First-principles data

| Formula | Functional | Remark | Result |
|---|---|---|---|
| single Sn atom adsorbed on Fe(100) | transition-state theory on RPBE | the same calculation in r2SCAN+rVV10 missed its lab check on barriers; the prefactor is assumed, and may be tenfold off | atomic exchange rate per path, adatom with surface atom, at 25 °C 3.1 s⁻¹; atomic exchange rate per path, adatom with surface atom, at 100 °C 770 s⁻¹; atomic exchange rate per path, adatom with surface atom, at 250 °C 410000 s⁻¹; atomic exchange rate per path, adatom with surface atom, at 400 °C 1.3e+07 s⁻¹ |
| isolated Co adatom on a pseudomorphic Ru monolayer on Ta(110) | transition-state theory on r2SCAN+rVV10 | not checked against measurements; it's partly embedded in the top layer; functionals disagree on its spin; the slab's magnetism may be an artefact; the clean slab's structure differs between functionals; the added element's arrangement is assumed; the prefactor is assumed, and may be tenfold off | atomic exchange rate per path, adatom with surface atom, at 25 °C 900 s⁻¹; atomic exchange rate per path, adatom with surface atom, at 100 °C 110000 s⁻¹; atomic exchange rate per path, adatom with surface atom, at 250 °C 2.7e+07 s⁻¹; atomic exchange rate per path, adatom with surface atom, at 400 °C 6.2e+08 s⁻¹ |
| single cobalt adatom on Cu(100) whose surface layer is a quarter Pd | transition-state theory on RPBE with r2SCAN+rVV10's prefactor | not checked against measurements; the added element's arrangement is assumed; the prefactor is assumed, and may be tenfold off | atomic exchange rate per path, adatom with surface atom, at 25 °C 2.7 s⁻¹; atomic exchange rate per path, adatom with surface atom, at 100 °C 750 s⁻¹; atomic exchange rate per path, adatom with surface atom, at 250 °C 460000 s⁻¹; atomic exchange rate per path, adatom with surface atom, at 400 °C 1.6e+07 s⁻¹ |
| a single Pb adatom on Pt(100) | transition-state theory on PBEsol with r2SCAN+rVV10's prefactor | the same calculation in r2SCAN+rVV10 missed its lab check on barriers; the prefactor is assumed, and may be tenfold off | atomic exchange rate per path, adatom with surface atom, at 25 °C 3.1e-06 s⁻¹; atomic exchange rate per path, adatom with surface atom, at 100 °C 0.011 s⁻¹; atomic exchange rate per path, adatom with surface atom, at 250 °C 130 s⁻¹; atomic exchange rate per path, adatom with surface atom, at 400 °C 22000 s⁻¹ |
| single cobalt adatom on Ru(0001) whose surface layer is a quarter Sb | transition-state theory on r2SCAN+rVV10 with PBEsol's prefactor | not checked against measurements; the slab's magnetism may be an artefact; the added element's arrangement is assumed; the prefactor is assumed, and may be tenfold off | atomic exchange rate per path, adatom with surface atom, at 25 °C 0.16 s⁻¹; atomic exchange rate per path, adatom with surface atom, at 100 °C 73 s⁻¹; atomic exchange rate per path, adatom with surface atom, at 250 °C 78000 s⁻¹; atomic exchange rate per path, adatom with surface atom, at 400 °C 3.7e+06 s⁻¹ |
| Mo/Al(111) (single adatom, 1.5% biaxial tensile strain) | transition-state theory on PBEsol with r2SCAN+rVV10's prefactor | not checked against measurements; functionals disagree on its spin; the prefactor is assumed, and may be tenfold off | atomic exchange rate per path, adatom with surface atom, at 25 °C 2.7e+10 s⁻¹; atomic exchange rate per path, adatom with surface atom, at 100 °C 7.1e+10 s⁻¹ |
| a single V adatom on Ni(100) | transition-state theory on RPBE | the same calculation in r2SCAN+rVV10 missed its lab check on barriers; functionals disagree on its spin; the prefactor is assumed, and may be tenfold off | atomic exchange rate per path, adatom with surface atom, at 25 °C 0.77 s⁻¹; atomic exchange rate per path, adatom with surface atom, at 100 °C 270 s⁻¹; atomic exchange rate per path, adatom with surface atom, at 250 °C 220000 s⁻¹; atomic exchange rate per path, adatom with surface atom, at 400 °C 8.8e+06 s⁻¹ |
| single Sb atom adsorbed on Pd(100) | transition-state theory on PBEsol | the same calculation in r2SCAN+rVV10 missed its lab check on barriers; the prefactor is assumed, and may be tenfold off | atomic exchange rate per path, adatom with surface atom, at 25 °C 1.7e-05 s⁻¹; atomic exchange rate per path, adatom with surface atom, at 100 °C 0.049 s⁻¹; atomic exchange rate per path, adatom with surface atom, at 250 °C 440 s⁻¹; atomic exchange rate per path, adatom with surface atom, at 400 °C 69000 s⁻¹ |
| one Co atom adsorbed on two Cu monolayers grown pseudomorphically on Ir(111) | transition-state theory on PBEsol with r2SCAN+rVV10's prefactor | not checked against measurements; the added element's arrangement is assumed; the prefactor is assumed, and may be tenfold off; only a scale, as the barrier is under 3 kT | atomic exchange rate per path, adatom with surface atom, at 25 °C 3.8e+11 s⁻¹; atomic exchange rate per path, adatom with surface atom, at 100 °C 6.3e+11 s⁻¹; atomic exchange rate per path, adatom with surface atom, at 250 °C 1.1e+12 s⁻¹; atomic exchange rate per path, adatom with surface atom, at 400 °C 1.5e+12 s⁻¹ |
| single W atom adsorbed on Ag(110) | transition-state theory on PBEsol with r2SCAN+rVV10's prefactor | the same calculation in r2SCAN+rVV10 missed its lab check on barriers; the adatom is metastable, as it's lower once it enters or rearranges the surface; the prefactor is assumed, and may be tenfold off | atomic exchange rate per path, adatom with surface atom, at 25 °C 5.8e+10 s⁻¹ |